ordered GaP₀.₅As₀.₅ (space group P3m1) / PBEsol+D3 / volume: 21.4 Å^3/atom
Ir₃CuAl₄ (space group P4/mmm) / DFT-PBEsol / volume: 13.2 Å^3/atom
AlMoN₂ (space group P3̄m1) / MACE-MPA-0 (machine-learned potential) / volume: 9.4 Å^3/atom
WIr5 (space group Amm2), -1.2% biaxial strain in the (100) plane / DFT-PBEsol / volume: 14.1 Å^3/atom